Simulation summary

Task: estimate the HSE06 on r²SCAN geometries result for a Ga atom (bonded to 4 O at 1.82 to 1.88 Å) (the lower in coupling of 2 such) in amorphous gallium-zinc oxide (1:5 Ga:Zn) (defect-free, quenched sample 7) (remark: such values missed their lab check; a learned potential made the glass).
Answer: quadrupole coupling C_Q of ⁷¹Ga 9.8 MHz